Simulation summary

Q: What does MS-PBEl give for CaCuO2 (P4/mmm) (-2% uniaxial strain along [100])?
A: The density of states N(E) averaged over approximately E_F ± 0.2 eV is 0.171 states/eV per atom, the average band velocity magnitude at E_F is 6.930 10⁵ m/s, the ΔE vs. the undeformed cell is 3.632 meV/atom and the uniaxial normal stress (compression negative) is -4.611 GPa.

Task: estimate the HISS result for ZnCd3STe3 (Amm2, no. 38).
Answer: V/N 30.6 Å³ per atom

Task: estimate the HSE06 hybrid DFT result for ordered Ba0.5Sr0.5 (P-3m1, no. 164).
Answer: calculated band gap 0.00 eV

Task: estimate the HSE06 hybrid DFT result for TiKCsF6 (P312, no. 149) (on the lattice of CsKZrF6).
Answer: calculated band gap 7.20 eV

Q: What does MACE-MPA-0 (machine-learned potential) give for CdBeO2 (I-42d, no. 122)?
A: The V/N is 10.8 Å³ per atom.

Q: What does r2SCAN+D3(BJ) give for TiGeSi2O8 (Immm, no. 71) (-1.6% biaxial strain in the (001) plane)?
A: The V/N is 8.5 Å³ per atom.

Q: What does DFT (PBEsol) give for Ag2LuLiP2 (P-3m1, no. 164)?
A: The bulk modulus K is 92 GPa.

Task: estimate the r2SCAN meta-GGA result for AlYLu2O6 (R-3, no. 148) (remark: without LO-TO splitting).
Answer: top zone-centre optical mode 670 cm⁻¹